* Au2MnAl in Fm-3m: DFT-r2SCAN mass per unit volume 12.25 g cm⁻³, energy relative to competing phases 16 meV atom⁻¹, atomization energy per atom 3.78 eV/atom, total DOS at the Fermi energy 0.36 per eV per atom
* Zr<sub>2</sub>CBr<sub>2</sub> in R-3m, #166: rev-vdW-DF2 cell volume per atom 20.0 Å3/atom
* HgGa<sub>2</sub>S<sub>4</sub> (mercury gallium sulfide) in I-4, #82, (100) slab: r2SCAN+rVV10 ionization energy (IE) calculated with a semilocal XC functional 7.06 eV, electron affinity (semilocal DFT) 4.91 eV
* Rb<sub>2</sub>CF<sub>6</sub> in I-42m, #121: DFT-r2SCAN cell volume per atom 18.6 Å3/atom
* As2 Mo1 Ru2 Zr1 in Pmn21: DFT-PBEsol (remark: the magnetic order is undecided) net spin moment 0.07 μB/atom
* Ge: germanium with 1 O, 2 P and 1 H added, and 2 Ge removed, in charge state +1, structure 9363b9: DFT-r2SCAN relative energy (starting structure = 0) 0.23 eV
* Yb<sub>4</sub>Sb<sub>2</sub>O in I4/mmm, #139, (112) slab: r2SCAN+rVV10 surface energy σ 1.10 J m-2
* CdRh2S4 in Fd-3m: r2SCAN+rVV10 cell volume per atom 18.8 Å3/atom
* Bi<sub>4</sub>Sm<sub>2</sub>O<sub>9</sub> in P2/m, #10: DFT-r2SCAN mass per unit volume 8.10 g cm⁻³, energy relative to competing phases 13 meV atom⁻¹
* Na3RhF6 in P21/c: r2SCAN+rVV10 mass per unit volume 3.88 g cm⁻³, energy relative to competing phases -59 meV atom⁻¹, atomization energy per atom 4.06 eV/atom
* La2RhSi2 in C2/m: DFT-r2SCAN mass per unit volume 6.32 g cm⁻³, energy relative to competing phases 57 meV atom⁻¹, atomization energy per atom 5.43 eV/atom, total DOS at the Fermi energy 0.48 per eV per atom
* Re2Os2Pt in Cmcm: DFT-r2SCAN ΔH<sub>f</sub> -0.14 eV/atom
* CuNaSe in P4/nmm, #129: DFT-PBE net spin moment 0.00 μB/atom
* K2CuTeCl2 in P4/nmm: rev-vdW-DF2 net spin moment 0.00 μB/atom
* SrGaGeH in P3m1: r2SCAN+rVV10 cell volume per atom 18.9 Å3/atom
* Chevrel phase Mo<sub>6</sub>CaS<sub>8</sub>: DFT-r2SCAN net spin moment 0.00 μB/atom
* CuAlS<sub>2</sub> (copper aluminium disulphide) in Cm, #8: HSE06+D3 ΔH<sub>f</sub> -0.91 eV/atom
* cubic dilithium sulfide: r2SCAN+rVV10 net spin moment 0.00 μB/atom
* GaAs doped to 10^20.7 cm⁻³ with zinc, grown at 720 °C in 10^−1 bar of hydrogen with the anion chemical potential a fraction 0.75 of the way from the anion-poor to the anion-rich limit, and subsequently annealed at 550 °C: VASP (PBEsol) log10 p (cm^-3) 20.70, acceptor depth 0.0212 eV
* Tl<sub>3</sub>SbO<sub>3</sub> in P-3m1, #164: DFT-HSE06 calculated band gap 1.00 eV
* PbAu<sub>2</sub> in Fd-3m, #227, (210) slab: DFT-r2SCAN surface energy σ 0.68 J m-2
* Ga<sub>3</sub>Mo<sub>2</sub>Ti<sub>3</sub> in P6<sub>3</sub>/mcm, #193: two-component LDA positron lifetime in the defect-free lattice 170 ps
* Pd<sub>3</sub>Cu on Ir(111): VASP (RPBE) d-band center -1.97 eV, energy change of the most favourable swap with the second atomic layer 0.53 eV, signed deviation of OH from the scaling relation -0.09 eV, oxygen reduction reaction (ORR) overpotential 0.936 V
* Ba2RhAg in Amm2, (001) surface: DFT-r2SCAN surface energy σ 0.30 J m-2